When monoclinic BaSrGe₂Se₄ (#10) is calculated with r2SCAN, the elastic Debye temperature is 260.2 K.